DFT results

Ba substituting for Rb (BaRb) in RbO3I (R3m) (14.3% Ba substitution) was studied in PBE0 (remark: doubtful), where its net magnetic moment of the simulation cell (spin only) equals 0.500 μ_B and its highest spin magnetic moment among all atomic sites equals 0.063 μ_B.
Within DFT (PBEsol), Bi substituting for Se (site 2 of 3) in Cd3ZnSSe3 (P3m1) (1 in 12) (remark: doubtful: the moment doesn't fit the electron count, so bands are partly filled on this k-mesh) is found to have a net magnetic moment of the simulation cell (spin only) of 0.667 μ_B and a highest spin magnetic moment among all atomic sites of 0.185 μ_B.
Within DFT (PBEsol), In substituting for Cd (InCd) (next to 1 S and 3 Se) in Mg2Cd2S3Se (P3m1) (sublattice concentration 1/8) (remark: doubtful: the moment doesn't fit the electron count, so bands are partly filled on this k-mesh) is found to have a net magnetic moment of the simulation cell (spin only) of 0.727 μ_B and a highest spin magnetic moment among all atomic sites of 0.151 μ_B.
A neutral Al vacancy (VAl) (site 2 of 4) in In3GaAl4N8 (P3m1) (supercell of 48 atoms) was studied in DFT (PBEsol) (remark: doubtful: the moment doesn't fit the electron count, so bands are partly filled on this k-mesh), where its net magnetic moment of the simulation cell (spin only) equals 2.66 μ_B and its highest spin magnetic moment among all atomic sites equals 0.465 μ_B.
Within DFT-LDA, Bi substituting for S (BiS) (site 2 of 3) in La3CuGeS7 (P6_3) (sublattice concentration 1/14) (remark: doubtful) is found to have a net magnetic moment of the simulation cell (spin only) of 0.499 μ_B and a highest spin magnetic moment among all atomic sites of 0.229 μ_B.
N substituting for O (NO) (2-fold site) in manganese selenate (Pnma) (3.12% N substitution) was studied in DFT (r2SCAN) (remark: not the ground state), where its net magnetic moment of the simulation cell (spin only) equals 39 μ_B and its highest spin magnetic moment among all atomic sites equals 4.333 μ_B.
Zinc substituting for boron in RaB2PbO6 (R-3) (on 1 of 8 sublattice sites) was studied in DFT (PBEsol), where its net magnetic moment of the simulation cell (spin only) equals 1 μ_B and its highest spin magnetic moment among all atomic sites equals 0.184 μ_B.
Within DFT (PBEsol), a neutral Na vacancy (VNa) (4-fold site) in Na2HOBr (P2_1/m) (supercell of 30 atoms) (remark: doubtful: the moment doesn't fit the electron count, so bands are partly filled on this k-mesh) is found to have a net magnetic moment of the simulation cell (spin only) of 0.667 μ_B and a highest spin magnetic moment among all atomic sites of 0.106 μ_B.
Within SCAN, H substituting for O (HO) (site 1 of 8) in MgAl10O16 (R3m) (sublattice concentration 1/16) is found to have a net magnetic moment of the simulation cell (spin only) of 1 μ_B and a highest spin magnetic moment among all atomic sites of 0.215 μ_B.
Within LDA+U, neutral H at an interstitial site (H(i)) in KVS2O8 (C2/m) (supercell of 36 atoms) is found to have a net magnetic moment of the simulation cell (spin only) of 7 μ_B and a highest spin magnetic moment among all atomic sites of 2.178 μ_B.
Neutral interstitial S (S(i)) in Sn4GeSSe9 (P1) (supercell of 30 atoms) was studied in rVV10 (remark: doubtful), where its net magnetic moment of the simulation cell (spin only) equals 0.333 μ_B and its highest spin magnetic moment among all atomic sites equals 0.070 μ_B.
Within DD-r2SCANH, Be substituting for Ga (BeGa) in β-gallium(II) selenide (P6_3/mmc) (sublattice concentration 1/16) (remark: doubtful) is found to have a net magnetic moment of the simulation cell (spin only) of 0.500 μ_B and a highest spin magnetic moment among all atomic sites of 0.077 μ_B.
Bi substituting for S (next to 1 Ag, 2 Y and 1 Zr) in YAgZrS4 (Imma) (1 in 16) was studied in hybrid DFT (HSE06) (remark: doubtful), where its net magnetic moment of the simulation cell (spin only) equals 1 μ_B and its highest spin magnetic moment among all atomic sites equals 0.346 μ_B.
Neutral O at an interstitial site (O(i)) in FeCo3 (I4/mmm) (supercell of 32 atoms) was studied in BEEF-vdW (remark: doubtful), where its net magnetic moment of the simulation cell (spin only) equals 57.68 μ_B.
Au substituting for Ga (AuGa) in alpha-copper gallium oxide (7.69% Au substitution) was studied in DFT (r2SCAN), where its net magnetic moment of the simulation cell (spin only) equals 2 μ_B and its highest spin magnetic moment among all atomic sites equals 0.797 μ_B.
Within AK13, Ta substituting for W (TaW) (site 1 of 2) in Mn3WO6 (R-3) (sublattice concentration 1/4) (remark: not the ground state) is found to have a net magnetic moment of the simulation cell (spin only) of 59 μ_B and a highest spin magnetic moment among all atomic sites of 4.553 μ_B.
Within OFR2, As substituting for S (AsS) (next to 4 Bi) in SrBi2S4 (Cmcm) (4.17% As substitution) is found to have a net magnetic moment of the simulation cell (spin only) of 1 μ_B and a highest spin magnetic moment among all atomic sites of 0.342 μ_B.
Within BLYP, Sb substituting for Zn (site 3 of 3) in Mg2HgZn3S6 (Cm) (1 in 9) is found to have a net magnetic moment of the simulation cell (spin only) of 0.998 μ_B and a highest spin magnetic moment among all atomic sites of 0.300 μ_B.
As substituting for Ti (AsTi) in BTO (Amm2) (sublattice concentration 1/6) was studied in DFT (r2SCAN) (remark: doubtful), where its net magnetic moment of the simulation cell (spin only) equals 1 μ_B.
Within rMS-RPBEl, Ga substituting for Sn (GaSn) in HfZr2SnSe8 (P-3m1) (sublattice concentration 1/4) (remark: doubtful: the moment doesn't fit the electron count, so bands are partly filled on this k-mesh) is found to have a net magnetic moment of the simulation cell (spin only) of 0.820 μ_B and a highest spin magnetic moment among all atomic sites of 0.081 μ_B.
Cr substituting for Ge (CrGe) in α-germanium monotelluride (12.5% Cr substitution) was studied in vdW-DF-cx+U, where its net magnetic moment of the simulation cell (spin only) equals 4 μ_B and its highest spin magnetic moment among all atomic sites equals 4.101 μ_B.
A neutral In vacancy (VIn) (site 4 of 6) in In6P5Sb (P3m1) (supercell of 36 atoms) was studied in DFT (r2SCAN) (remark: doubtful: the moment doesn't fit the electron count, so bands are partly filled on this k-mesh), where its net magnetic moment of the simulation cell (spin only) equals 2.111 μ_B and its highest spin magnetic moment among all atomic sites equals 0.304 μ_B.
Within B3LYP, a neutral tungsten antisite on the bromine site (site 1 of 2) in WCl2Br2 (Immm) (30-site supercell) is found to have a net magnetic moment of the simulation cell (spin only) of 1.003 μ_B and a highest spin magnetic moment among all atomic sites of 0.887 μ_B.
Within MS0, Cs6Li9S2Br13 (P1) (large pair separation) is found to have a net magnetic moment of the simulation cell (spin only) of 2 μ_B and a highest spin magnetic moment among all atomic sites of 0.469 μ_B.